{"compound": "non-crystalline InGaZnO4 formed by cooling at 3 kelvin per picosecond", "system": "O atom (bonded to 2 In, 1 Ga and 1 Zn at 1.93 to 2.24 Å), pristine, quenched model 7", "method": "LAK on r²SCAN geometries", "remark": "such values missed their lab check; a learned potential made the glass", "¹⁷O quadrupolar coupling constant C_Q [MHz]": 3.04}